Simulation summary

According to EAM (force field), Ni2AuAl4 in R-3m has an elastic constant C11 of 99.59 GPa, an elastic constant C12 of 103.4 GPa, an elastic constant C13 of 88.34 GPa, an elastic constant C33 of 100.7 GPa and an elastic constant C44 of 26.83 GPa. According to r2SCAN, TaRhNi2 in P4/mmm has a formation energy of -0.4 eV/atom. At the HSE06 level, Hf3Bi2Sb in Cmcm shows a calculated band gap of 0.0 eV. At the r2SCAN level, Cs4Ag2PAs in Amm2 shows a formation energy of -0.5 eV/atom. According to r2SCAN, YbScRh2Te2 in P-4m2 (+0.5% biaxial strain in the (001) plane) (remark: 4f levels left out) has a calculated band gap of 0.0 eV. At the EAM (force field) level, CoPt2Cu2Al in Fmm2 (at 12 GPa) (remark: doubtful: it relaxed to a cell whose proportions differ from the given one's by over 8%) shows a volume of 12 Å³/atom. At the SG4 level, Sr5Bi2OSe in P4/mmm shows a bulk modulus of 41 GPa. At the PBEsol level, gupeiite (triiron silicide) (-4.5% strain applied along the [111] axis) (remark: doubtful) shows an energy relative to the unstrained cell of 31.52 meV/atom.